DFT results

Within HSE06 hybrid DFT, a neutral As interstitial in InGa4AsSb4 (space group Cm) (30-atom cell) is found to have a calculated width of the largest electronic gap close to EF of 0.505 eV and a calculated highest occupied to lowest unoccupied eigenvalue gap of 0.000 eV.

Within HSE06 hybrid DFT, Hf_Sb in chalcostibite copper antimony disulphide (1 of 8 replaced) is found to have a calculated width of the largest electronic gap close to EF of 0.806 eV and a calculated highest occupied to lowest unoccupied eigenvalue gap of 0.000 eV. Experiment gives CuSbS2 (Pnma) an optical gap of 1.5 eV (surface oxidised to antimony oxide, optical measurements).